First-principles data

transition-state theory with Eckart tunneling on PW6B95-D3(BJ)//ωB97X-D3(BJ) predicts that the gas-phase ligand exchange Ni(tmeda)Cl2 + SiH2I2 → Ni(tmeda)ClI + SiH2ClI (tmeda: tetramethylethylenediamine) (remark: not checked against measurements) has a log10 of the high-pressure-limit rate constant (cm³ molecule⁻¹ s⁻¹) at 100 °C of -20.1, a log10 of the high-pressure-limit rate constant (cm³ molecule⁻¹ s⁻¹) at 200 °C of -19.4, a log10 of the high-pressure-limit rate constant (cm³ molecule⁻¹ s⁻¹) at 300 °C of -18.9 and a log10 of the high-pressure-limit rate constant (cm³ molecule⁻¹ s⁻¹) at 400 °C of -18.5.
transition-state theory with Eckart tunneling on PBE0-D3(BJ)//ωB97X-D3(BJ) predicts that the gas-phase formation of Ir(CH3O)3F3 and HF from Ir(CH3O)2F4 and CH3OH by protonolysis (remark: the same calculation in ωB97M-V missed its lab check on rates; strong spin-orbit coupling is left out) has a log10 of the high-pressure-limit rate constant (cm³ molecule⁻¹ s⁻¹) at 100 °C of -32.2, a log10 of the high-pressure-limit rate constant (cm³ molecule⁻¹ s⁻¹) at 200 °C of -28.3, a log10 of the high-pressure-limit rate constant (cm³ molecule⁻¹ s⁻¹) at 300 °C of -25.7 and a log10 of the high-pressure-limit rate constant (cm³ molecule⁻¹ s⁻¹) at 400 °C of -23.8.
transition-state theory with Eckart tunneling on ωB97M-V//ωB97X-D3(BJ) predicts that the oxidative addition reaction RhH(CO)3 + Cl2 → RhHCl2(CO)3 in the gas phase (remark: this method missed its lab check on rates; spin-contaminated; may be far slower at low pressure) has a log10 of the high-pressure-limit rate constant (cm³ molecule⁻¹ s⁻¹) at 100 °C of -24.5, a log10 of the high-pressure-limit rate constant (cm³ molecule⁻¹ s⁻¹) at 200 °C of -22.5, a log10 of the high-pressure-limit rate constant (cm³ molecule⁻¹ s⁻¹) at 300 °C of -21.0 and a log10 of the high-pressure-limit rate constant (cm³ molecule⁻¹ s⁻¹) at 400 °C of -19.9.